Calculated properties

Calculations on a surface Hf atom (bonded to 3 O and 3 F; 2.7 Å below the adsorbate-free surface's top heavy atom) beside intact adsorbed N2H4 on amorphous HfO₂ surface at a coverage of 6.7 F atoms per nm² (coverage 0.84 per nm²) with r2SCAN+rVV10 (remark: one small patch, and a learned potential made the glass; the surface is metastable, as it has a lower form; a bond of the surface opens) yield a shortest Hf-O bond distance of 1.92 Å, a max. Hf-O bond distance of 2.04 Å, a shortest Hf-F bond distance of 2.14 Å and a max. Hf-F bond distance of 2.25 Å. With DFT-HSE06, we obtain for Al on Si's site next to Cl on C's site in 4H-SiC (P63mc) (4H polytype, charge +1, spin 1/2, on the hexagonal site of C and the hexagonal site of Si, about Cs symmetry, nucleus: Si with 4 C at 1.89 to 1.91 Å and 1 Si at 2.64 Å, 2.64 Å from the atom with the most spin) (remark: rough, as it's sensitive to the k-mesh; the isotropic part lacks core polarization) a ²⁹Si HFC Axx (principal value of smallest magnitude) of 1.24 MHz, a median-magnitude eigenvalue of A(²⁹Si) of 1.28 MHz and a ²⁹Si A-tensor eigenvalue of greatest magnitude of -2.81 MHz. Calculations on the gas-phase ligand exchange AlH(CH₃)₂ + CH₃CH(CH₃)OH → AlH(CH₃CH(CH₃)O)(CH₃) + CH₄ with ωB97X-D3(BJ) yield a ΔS‡(298 K, 1 bar) relative to separated reactants on the singlet surface of -183.1 J/(mol K) and a ΔZPVE from the separated reactants to the singlet TS of -2.1 kJ mol⁻¹. Calculations on an O atom (bonded to 3 Ga at 1.85 to 1.90 Å) (the higher in coupling of 2 such) in amorphous gallium zinc oxide with an atomic Ga:Zn ratio of 5:1 (defect-free, quenched sample 3) with HSE06 on r2SCAN geometries (remark: such values missed their lab check; a learned potential made the glass) yield an electric quadrupole coupling constant C_Q of the O-17 nucleus of 6.44 MHz. With PBEsol on r2SCAN+rVV10 geometries, we obtain for a freestanding (001)-oriented antipolar Pbca ZrO₂ thin film with a thickness of 6 cation layers (indexed on a 10.1 × 5.3 × 5.1 Å cell, bare, doped with 2 Al for Zr and 1 O vacancy per 53 Å² cell, dopants in the outermost cation layer) (remark: not checked against measurements) an Al incorporation energy with corundum as the source and monoclinic ZrO₂ as the sink of 0.206 eV per Al and an E_vac offset change vs. undoped film (dopant-side face − far face) of -0.03 eV. With DD-PBE0 on HSE06 geometries, we obtain for Ga on Hf's site next to Sc on Hf's site in HfZrO4 (Pc) (polar orthorhombic phase, Hf and Zr in alternate (001) planes, charge -1, spin 1/2, about C1 symmetry) (remark: this charge is never the stable one) a total gallium spin population of -0.01 electrons, a total hafnium spin population of 0.00 electrons, a total oxygen spin population of 1.03 electrons, a total scandium spin population of -0.01 electrons and a total zirconium spin population of -0.01 electrons. Calculations on the band of the bend of OH bonded to Hf (one mode per cell) at the reacting site before the step O-Hf(C5H5)(NMe2)(OH)* + H2O → O-Hf(C5H5)(OH)2* + HNMe2 (earlier: HfCp(NMe2)3 binds at O-H and loses NMe2 as HNMe2, then H2O replaces the grafted group's NMe2 with OH, releasing HNMe2) on α-cristobalite SiO₂(101) with a single-silanol density of 4.9 nm⁻² (1.6 nm² cell) with rev-vdW-DF2 (remark: such values missed their lab check in r2SCAN+rVV10; less sure, as it couples to atoms that were held) yield a harmonic normal-mode frequency of 735 1/cm. Calculations on a freestanding (001)-oriented antipolar Pbca Hf₀.₅Zr₀.₅O₂ thin film with a thickness of 6 cation layers (indexed on a 10.0 × 5.2 × 5.1 Å cell, Hf and Zr in alternate planes, bare, doped with 2 La for Hf and 1 O vacancy per 53 Å² cell, dopants in the second cation layer) with one-shot HSE06 on r2SCAN+rVV10 orbitals and geometries (remark: the same calculation in r2SCAN+rVV10 missed its lab check; the doped film is only metastable with the dopants in the middle) yield an energy change on moving La from the middle of the film to the given site (negative if favorable) of -0.776 eV per La. Calculations on Hf on Al's site next to a vacancy of O in α-Al2O3 (R-3c) (charge -2, spin 1/2, about C1 symmetry, nucleus: O with 4 Al at 1.88 to 1.93 Å, 3.38 Å from the atom with the most spin) with r2SCAN on HSE06 geometries (remark: the sign means little, as η is near 1) yield a ¹⁷O quadrupole coupling constant of 2.01 MHz. Calculations on a Zn atom (bonded to 4 O; 2.93 Å from the defect) at an O vacancy holding one H (charge +1; as H on metal; the missing O was bonded to 3 Ga; nearest metals Ga at 1.7 Å, Ga at 2.1 Å, Ga at 3.0 Å, Ga at 3.0 Å and Zn at 3.1 Å) in amorphous gallium zinc oxide with an atomic Ga:Zn ratio of 2:1 with HSE06 on r2SCAN geometries (remark: such values missed their lab check; a learned potential made the glass) yield a nuclear quadrupole coupling constant C_Q of ⁶⁷Zn of -34.2 MHz. With DFT-r2SCAN, we obtain for a Ga atom (bonded to 5 O; to 4 O without the defect; 2.26 Å from the defect) at interstitial H (charge -1; as a hydroxyl; nearest metals Ga at 2.3 Å, Ga at 2.3 Å, Zn at 2.8 Å, Zn at 3.0 Å and In at 3.0 Å) in amorphous multicomponent oxide with In, Ga and Zn cations in a mole ratio of 1:2:1 (remark: not checked against measurements; a learned potential made the glass; metals trap two of the electrons, and in HSE06 such forms are almost never as stable as charge +1; includes a lasting rearrangement of the glass; without the cell's charged background, about 0.2 eV higher per unit of positive charge; with the core hole its sign may differ) a Ga 1s binding energy shift in the initial-state approximation, relative to the Ga mean in the pristine film of -0.42 eV and an initial-state Ga 1s core-level binding energy shift relative to the same atom in the defect-free structure of -0.34 eV. With DFT-PBEsol, we obtain for Al,H-codoped polar orthorhombic ZrO₂ (Pca2₁) with Al on 3.12% of cation sites and H on 1.56% of anion sites (stress-free, one quasi-random Zr31AlO63H cell, uniform polarization reversal through the tetragonal structure) (remark: not checked against measurements) a barrier height for polarization switching of 37.6 meV per formula unit, an end-point energy difference of the switching path (final minus initial) at fixed dopant arrangement of 13.7 meV per formula unit and a half of the polarisation reversal 2P_s along the c-axis of 52.0 μC/cm2. Calculations on the conversion of adsorbed CH₃OH to adsorbed CH₃O plus adsorbed hydrogen on Ru(0001) covered beforehand by 1.3 DMPD per nm² (1.59 nm² cell, dmpd: 2,4-dimethylpentadienyl) with harmonic transition-state theory on rev-vdW-DF2 (remark: this method missed its lab check on clean surfaces' barriers) yield a log10(kf/s⁻¹) at 200 °C of 9.0, a log10(kf/s⁻¹) at 300 °C of 9.6, a log10(kf/s⁻¹) at 400 °C of 10.1 and a common logarithm of the rate constant of the back reaction in s⁻¹ per site, at 300 °C and unit coverages of 3.8. Calculations on a (01-12)-oriented hexagonal tungsten carbide surface (P-6m2) (WC-type structure, 16.1 Å slab, with a stepped cut in a cell of 5.79 × 5.82 Å, on one of the slab's two faces, for the W atom 0.22 Å below the outermost atom) with DFT-r2SCAN (remark: r2SCAN probably overstates the clean faces' magnetism) yield a q_Bader of 1.39 e and a nearest W–C separation of 1.893 Å. Calculations on a C atom (in C11H18OTi; bonded to 3 H and O) of the adsorbed product of the step O-H* + O-Ti(C5Me5)(OMe)2* → (O)2Ti(C5Me5)(OMe)* + MeOH (earlier: Ti(C5Me5)(OMe)3 binds at O-H and loses OMe as MeOH) on hydroxylated anatase TiO2(001), with 4.7 terminal OH per nm² (coverage 0.78 per nm²) with r2SCAN+rVV10 (remark: the real surface's full reconstruction is left out; the product may have lower forms) yield a C–H bond length of 1.09 Å, a C–O bond length of 1.39 Å and a height z (z = 0 at the top heavy atom of the adsorbate-free surface) of 1.5 Å. With DFT-r2SCAN, we obtain for an O atom (bonded to 1 In and 2 Ga; 3.04 Å from the defect) at an O vacancy with one H 2.3 Å away (charge -1; as H on metal; the missing O was bonded to 3 In and 1 Ga; the metals nearest to the vacant site are In at 1.9 Å, In at 1.9 Å, Ga at 2.1 Å, In at 2.6 Å and Ga at 3.6 Å) in amorphous-phase InGaZnO₄ (remark: not checked against measurements; a learned potential made the glass; it may ionize in a larger cell; metals trap two of the electrons, and in HSE06 such forms are almost never as stable as charge +1; without the cell's charged background, about 0.2 eV higher per unit of positive charge; with the core hole its sign may differ) an O 1s binding energy shift in the initial-state approximation, relative to the O mean in the pristine film of 0.53 eV and an initial-state O 1s core-level binding energy shift relative to the same atom in the defect-free structure of 0.24 eV.